* clean α-Al<sub>2</sub>O<sub>3</sub>(1-102) slab, C atom (in C5H7O2; bonded to 3 H and C; one of 2 alike) of reacted acetylacetone (enol) (split into C5H7O2 (on Al) and H (on O)), adsorption density 0.82 nm⁻²: r2SCAN on r2SCAN+rVV10 geometries (remark: other products may be lower) Bader atomic charge q(C) in the electronic ground state 0.05 e, QTAIM charge of C in the presence of the core hole, including the hole's charge -1.12 e, adsorbate Bader electron gain in the core-hole state (overstates charge transfer) 0.08, peak-to-peak variation of the initial-state carbon 1s shift among like atoms 0.23 eV